Computed values

According to MN12-SX, Zn8SSeTe6 (#25) has a computed widest gap near the Fermi level of 1.872 eV and a computed gap between filled and empty levels of 1.872 eV.
According to HSE06, KNa2VO4 (I-42m) has a computed widest gap near the Fermi level of 5.665 eV and a computed gap between filled and empty levels of 5.665 eV.